Computed values

When an interstitial hydrogen atom in monoclinic Y2ZnO4 in C2/m is calculated with r2SCAN with HSE06 band edges, the transition level above valence band (+1/-1) is 2.73 eV and the transition level below conduction band (+1/-1) is 1.90 eV.